DFT results

r²SCAN gives RuNiSi4 [P4/mmm] a volume per atom of 13.9 Å^3/atom.
PET-OMAD-S (machine-learned potential) gives InB3P4 [P-4m2] a volume per atom of 14.3 Å^3/atom.